DFT results

- an O vacancy near the interface of SiO2 on 4H-SiC(11-20), 3.9 Å into the amorphous SiO2 from interface 1, at a site bonded to 2 Si: TASK (remark: one site in one model; one charge is only metastable; not converged with the cell's size; the same calculation in HSE06 missed its lab check) trap energy E_T − E_V for the +2/0 transition, with E_V of 4H-SiC -0.77 eV